First-principles data

We ran HISS on Sr$_{3}$CaZn$_{2}$N$_{3}$Cl$_{3}$ (space group Cm, #8) (remark: doubtful: it includes the strain energy of another functional's geometry) and found that its mixing enthalpy with respect to R3m SrCaNCl and R3m SrZnNCl is -57.54 meV per atom.